First-principles data

crystal	space group	system	measured	functional	result
orthorhombic HfNF	#43	-	-	DFT (r2SCAN)	D_calc 9.55 g/cm3; cohesive energy 6.83 eV atom⁻¹
tetragonal perovskite RbTaO₃	-	-	-	DFT (r2SCAN)	D_calc 7.86 g/cm3; energy above the lowest-energy combination of other phases 21 meV per atom; cohesive energy 6.28 eV atom⁻¹
tetragonal LiZn₂GaO₄	#121	-	-	DFT (r2SCAN)	D_calc 5.00 g/cm3; energy above the lowest-energy combination of other phases 13 meV per atom; cohesive energy 4.25 eV atom⁻¹
La2Ni2Si	I4/mmm	-	-	DFT (r2SCAN)	D_calc 6.59 g/cm3; cohesive energy 4.58 eV atom⁻¹; Fermi-level density of states 0.74 per eV per atom
Ba3GeO5	P4/ncc	-	Ba3GeO5 (tetragonal): density 5.79 g/cm³	DFT (r2SCAN)	D_calc 5.96 g/cm3; energy above the lowest-energy combination of other phases -12 meV per atom; cohesive energy 5.43 eV atom⁻¹
tetragonal ThOTe	#129	-	density 9.72 g/cm³ (PbFCl type, X-ray density, X-ray diffraction)	DFT (r2SCAN)	D_calc 8.52 g/cm3; energy above the lowest-energy combination of other phases -92 meV per atom; cohesive energy 6.57 eV atom⁻¹
WOS2	P4212	-	-	r²SCAN+D4	D_calc 6.28 g/cm3; energy above the lowest-energy combination of other phases 175 meV per atom
orthorhombic BaSrMgGe₂	#38	-	-	DFT (r2SCAN)	D_calc 4.51 g/cm3; energy above the lowest-energy combination of other phases 19 meV per atom; cohesive energy 3.32 eV atom⁻¹; Fermi-level density of states 0.12 per eV per atom
trigonal NiSi₃As	#156	-	-	DFT (r2SCAN)	D_calc 4.12 g/cm3; energy above the lowest-energy combination of other phases 30 meV per atom; cohesive energy 4.54 eV atom⁻¹; Fermi-level density of states 0.12 per eV per atom
tetragonal Ta₂Pd	#129	-	-	DFT (r2SCAN)	D_calc 15.33 g/cm3; energy above the lowest-energy combination of other phases -18 meV per atom; cohesive energy 6.94 eV atom⁻¹; Fermi-level density of states 0.80 per eV per atom
ZrTe	P-6m2	-	-	DFT-PBE	D_calc 7.49 g/cm3; energy above the lowest-energy combination of other phases -25 meV per atom; cohesive energy 5.21 eV atom⁻¹; Fermi-level density of states 0.12 per eV per atom
γ-In2S3	P-3m1	-	density 4.8 g/cm³ (γ, layered, stabilised with Sb); In2S3 (I41/amd): cohesive energy 3.45 eV per atom (heats of formation)	r²SCAN+rVV10	D_calc 4.78 g/cm3; energy above the lowest-energy combination of other phases 35 meV per atom; cohesive energy 3.64 eV atom⁻¹
tetragonal ThUNi₂Sn₂	#115	-	-	DFT (r2SCAN)	D_calc 10.04 g/cm3; energy above the lowest-energy combination of other phases -5 meV per atom; cohesive energy 5.09 eV atom⁻¹
tetragonal Cs₂PtI₄	#123	-	-	r²SCAN+rVV10	D_calc 4.71 g/cm3; energy above the lowest-energy combination of other phases 72 meV per atom; cohesive energy 2.99 eV atom⁻¹
orthorhombic NaScBr₃F	#65	-	-	r²SCAN+rVV10	D_calc 3.37 g/cm3; energy above the lowest-energy combination of other phases 40 meV per atom; cohesive energy 4.16 eV atom⁻¹
tetragonal BaAl₂Sn₂	#139	-	-	DFT (r2SCAN)	D_calc 4.98 g/cm3; energy above the lowest-energy combination of other phases 81 meV per atom; cohesive energy 3.48 eV atom⁻¹; Fermi-level density of states 0.30 per eV per atom
orthorhombic RuIr	#51	-	-	DFT (r2SCAN)	D_calc 17.59 g/cm3; energy above the lowest-energy combination of other phases -4 meV per atom; cohesive energy 6.76 eV atom⁻¹; Fermi-level density of states 0.87 per eV per atom
Y4Ni4I	P-3m1	-	-	r²SCAN+rVV10	D_calc 5.80 g/cm3; cohesive energy 4.77 eV atom⁻¹; Fermi-level density of states 0.988 per eV per atom
orthorhombic Ca₂PtGe₃	#25	-	-	DFT (r2SCAN)	D_calc 6.10 g/cm3; energy above the lowest-energy combination of other phases 58 meV per atom; cohesive energy 4.34 eV atom⁻¹; Fermi-level density of states 0.37 per eV per atom
tetragonal Pt₅InP	#123	-	-	DFT (r2SCAN)	D_calc 16.88 g/cm3; cohesive energy 5.39 eV atom⁻¹; Fermi-level density of states 0.178 per eV per atom
wurtzite CuI	P63mc	-	CuI (F-43m): cohesive energy 123 kcal/mol, or 2.67 eV per atom; CuI (zincblende, F-43m): density 5.686 g/cm³ (300 K, X-ray)	r²SCAN+rVV10	D_calc 5.91 g/cm3; energy above the lowest-energy combination of other phases 28 meV per atom; cohesive energy 2.96 eV atom⁻¹
orthorhombic AcAl₁₁GeO₁₇N₂	#36	-	-	DFT-PBEsol	D_calc 4.93 g/cm3
Ti2Ge2SbSe	P4/nmm	-	-	DFT (r2SCAN)	D_calc 6.82 g/cm3; energy above the lowest-energy combination of other phases 25 meV per atom; cohesive energy 4.35 eV atom⁻¹; Fermi-level density of states 0.28 per eV per atom
rhombohedral Pa₃O₄N₂Br	#160	spin-restricted	-	DFT-PBE	D_calc 9.34 g/cm3; cohesive energy 7.32 eV atom⁻¹
orthorhombic Cu₂ZnSiS₄	#62	-	Cu2ZnSiS4 (α, orthorhombic): density 3.964 g/cm³ (X-ray density)	DFT (r2SCAN)	D_calc 3.95 g/cm3; cohesive energy 3.87 eV atom⁻¹
tetragonal AgCuI₂	#129	-	-	r²SCAN+D4	D_calc 6.08 g/cm3; energy above the lowest-energy combination of other phases 29 meV per atom
monoclinic Ba₂IrPtGa₂	#4	-	-	r²SCAN+rVV10	D_calc 8.46 g/cm3; energy above the lowest-energy combination of other phases 17 meV per atom; cohesive energy 4.74 eV atom⁻¹; Fermi-level density of states 0.52 per eV per atom
rhombohedral Mg₃ZnGaTaO₈	#160	-	-	DFT (r2SCAN)	D_calc 5.67 g/cm3; energy above the lowest-energy combination of other phases 42 meV per atom; cohesive energy 5.53 eV atom⁻¹
monoclinic HoWO₄Cl	#12	-	-	DFT (r2SCAN)	D_calc 6.19 g/cm3; energy above the lowest-energy combination of other phases -17 meV per atom
ZnInIO6	P321	-	-	r²SCAN+rVV10	D_calc 6.42 g/cm3; energy above the lowest-energy combination of other phases -85 meV per atom; cohesive energy 3.69 eV atom⁻¹
TbScBr2Cl4	P42nm	-	-	r²SCAN+rVV10	D_calc 3.74 g/cm3; energy above the lowest-energy combination of other phases 42 meV per atom
cubic Ba₂La₃Ac₃In₈	#221	-	-	r²SCAN+rVV10	D_calc 7.11 g/cm3; cohesive energy 3.66 eV atom⁻¹; Fermi-level density of states 0.791 per eV per atom